Task: estimate the DFT-r2SCAN result for an O atom (bonded to 2 In and 1 Zn; 2.90 Å from the defect) at an O vacancy (charge 0; the missing O was bonded to 3 In and 1 Zn; nearest metals Zn at 1.7 Å, In at 2.0 Å, In at 2.2 Å, In at 2.8 Å and Zn at 3.0 Å) in amorphous In-Ga-Zn-O (In:Ga:Zn = 5:1:3) (remark: such values missed their lab check; a learned potential made the glass; it may ionize in a larger cell).
Answer: C_Q(¹⁷O) 4.71 MHz and quadrupole asymmetry parameter η 0.43

Task: estimate the DFT-r2SCAN result for an O atom (bonded to 3 Ga; 2.96 Å from the defect) at an O vacancy (charge +2; the missing O was bonded to 2 Ga and 2 Zn; nearest metals Ga at 2.0 Å, Zn at 2.4 Å, Ga at 2.8 Å, Zn at 2.9 Å and Zn at 3.3 Å) in amorphous In-Ga-Zn-O (In:Ga:Zn = 1:4:1) (remark: such values missed their lab check; a learned potential made the glass).
Answer: C_Q(¹⁷O) 5.20 MHz and quadrupole asymmetry parameter η 0.45

Task: estimate the LAK on r²SCAN geometries result for an O atom (bonded to 2 In, 1 Ga and 1 Zn; to 2 In and 1 Ga without the defect; 3.72 Å from the defect) at interstitial H (charge +1; as a hydroxyl; nearest metals Ga at 2.4 Å, Ga at 2.5 Å, Ga at 2.6 Å, In at 2.8 Å and Zn at 2.8 Å) in amorphous In-Ga-Zn oxide (In:Ga:Zn = 2:3:1) (remark: such values missed their lab check; a learned potential made the glass).
Answer: C_Q(¹⁷O) 3.68 MHz

Q: What does LAK on r²SCAN geometries give for an O atom (bonded to 3 In and 1 Ga at 1.91 to 2.46 Å) in amorphous In-Ga oxide (In:Ga = 2:1) (defect-free, quenched sample 4) (remark: such values missed their lab check; a learned potential made the glass; the sign means little, as η is near 1)?
A: The C_Q(¹⁷O) is -2.27 MHz.

Task: estimate the LAK on r²SCAN geometries result for an O atom (bonded to 2 Ga and 1 Zn at 1.81 to 2.27 Å) in amorphous gallium-zinc oxide (1:1 Ga:Zn) (defect-free quenched configuration #7) (remark: such values missed their lab check; a learned potential made the glass; the sign means little, as η is near 1).
Answer: C_Q(¹⁷O) 4.24 MHz

Q: What does HSE06 on r²SCAN geometries give for an O atom (bonded to 4 In; 3.51 Å from the defect) at an O vacancy holding two H (charge +2; as one H on metal and a hydroxyl; the missing O was bonded to 2 In and 1 Ga; nearest metals Ga at 1.8 Å, In at 2.3 Å, In at 2.4 Å, Zn at 3.4 Å and Zn at 3.7 Å) in amorphous In-Ga-Zn oxide (In:Ga:Zn = 5:1:6) (remark: such values missed their lab check; a learned potential made the glass)?
A: The C_Q(¹⁷O) is 2.96 MHz.

Q: What does r²SCAN with semicore states give for an O atom (bonded to 1 In and 3 Zn at 1.91 to 2.19 Å) in amorphous In-Ga-Zn-O (In:Ga:Zn = 1:1:2) (defect-free quenched configuration #8) (remark: such values missed their lab check; a learned potential made the glass)?
A: The C_Q(¹⁷O) is 1.19 MHz.

Task: estimate the DFT-r2SCAN result for an O atom (bonded to 2 In and 2 Ga; 2.88 Å from the defect) at interstitial H (charge -1; as a hydroxyl; nearest metals Zn at 2.4 Å, In at 2.7 Å, In at 3.1 Å, Ga at 3.1 Å and Ga at 3.2 Å) in amorphous In-Ga-Zn oxide (In:Ga:Zn = 4:1:1) (remark: such values missed their lab check; a learned potential made the glass; it may ionize in a larger cell; metals trap two of the electrons, and in HSE06 such forms are almost never as stable as charge +1; includes a lasting rearrangement of the glass).
Answer: C_Q(¹⁷O) -3.50 MHz and quadrupole asymmetry parameter η 0.51